Calculated properties

reaction Al(EtCp)Cl* → AlCl* + (EtCp)* on Al/Ni-terminated NiAl(110); rev-vdW-DF2 (remark: the saddle has no imaginary mode on a rigid slab); Al-C distance in the transition state (breaking bond) 2.96 Å; net Bader charge on the adsorbate in the transition state 0.15 e; zero-point correction to the forward barrier -0.04 eV
fragmentation of the adsorbed aluminum amidinate Al(Me-amd)(C2H5) into Al(Me-amd)* + C2H5* on Al3Sc(111) terminated by a layer of aluminum and scandium atoms, Me-amd: N,N'-dimethylacetamidinate; rev-vdW-DF2; Al-C distance in the transition state (breaking bond) 2.56 Å; magnitude of the transition state's imaginary frequency (rigid slab) 123 cm-1; net Bader charge on the adsorbate in the transition state -0.49 e; zero-point correction to the forward barrier -0.04 eV
formation of Al(Me-amd)(C2H5)* and C2H5* from Al(Me-amd)(C2H5)2* at the Al/Co-terminated (110) surface of CoAl, Me-amd: N,N'-dimethylacetamidinate; rev-vdW-DF2; Al-C distance in the transition state (breaking bond) 2.93 Å; magnitude of the transition state's imaginary frequency (rigid slab) 44 cm-1; net Bader charge on the adsorbate in the transition state -0.49 e; zero-point correction to the forward barrier -0.01 eV
AlH(CH3)2Cl(ads) + TiCl3(ads) → Ti(CH3)Cl3(ads) + AlH(CH3)Cl(ads) on Al-terminated γ-TiAl(110); rev-vdW-DF2; Al-C distance in the transition state (breaking bond) 2.24 Å; C-Ti distance in the transition state (forming bond) 3.04 Å; magnitude of the transition state's imaginary frequency (rigid slab) 110 cm-1; net Bader charge on the adsorbate in the transition state -2.73 e; zero-point correction to the forward barrier 0.03 eV
Al(C2H5)2* dissociation into Al(C2H5)* and C2H5* on the Al/Ir-terminated IrAl(110) surface; rev-vdW-DF2; Al-C distance in the transition state (breaking bond) 2.81 Å; magnitude of the transition state's imaginary frequency (rigid slab) 41 cm-1; net Bader charge on the adsorbate in the transition state 0.91 e; zero-point correction to the forward barrier -0.02 eV
reaction Al(CH3CH(CH2)CH3)(N(CH3)2)* → Al(N(CH3)2)* + CH3CH(CH2)CH3* on Al-terminated Al3Ti(110); rev-vdW-DF2; Al-C distance in the transition state (breaking bond) 2.51 Å; magnitude of the transition state's imaginary frequency (rigid slab) 110 cm-1; net Bader charge on the adsorbate in the transition state -0.97 e; zero-point correction to the forward barrier -0.03 eV
the reaction Al(CH3)3Cl* → Al(CH3)2Cl* + CH3* on Al-terminated θ-CuAl2(001); rev-vdW-DF2 (remark: the saddle has no imaginary mode on a rigid slab; an earlier saddle may be higher); Al-C distance in the transition state (breaking bond) 2.80 Å; net Bader charge on the adsorbate in the transition state -1.02 e; zero-point correction to the forward barrier 0.01 eV
surface reaction Al(CH3)3_ads → Al(CH3)2_ads + CH3_ads over Rh(111); rev-vdW-DF2; Al-C distance in the transition state (breaking bond) 2.46 Å; magnitude of the transition state's imaginary frequency (rigid slab) 29 cm-1; net Bader charge on the adsorbate in the transition state 0.82 e; zero-point correction to the forward barrier -0.01 eV
reaction AlH(CH3)2Cl* + TaCl4* → Ta(CH3)Cl4* + AlH(CH3)Cl* on the Al-terminated Al3Ta(110) surface; rev-vdW-DF2 (remark: the saddle is only one stage's, and another may be higher; the barrier may be too low, as DFT didn't follow the whole path; DFT didn't follow the whole path); Al-C distance in the transition state (breaking bond) 2.50 Å; C-Ta distance in the transition state (forming bond) 2.60 Å; magnitude of the transition state's imaginary frequency (rigid slab) 130 cm-1; net Bader charge on the adsorbate in the transition state -2.98 e; zero-point correction to the forward barrier -0.04 eV
Al(C2H5)2F* dissociation into Al(C2H5)F* and C2H5* on the Al/Rh-terminated RhAl(110) surface; rev-vdW-DF2; Al-C distance in the transition state (breaking bond) 3.39 Å; magnitude of the transition state's imaginary frequency (rigid slab) 59 cm-1; net Bader charge on the adsorbate in the transition state -0.01 e; zero-point correction to the forward barrier -0.05 eV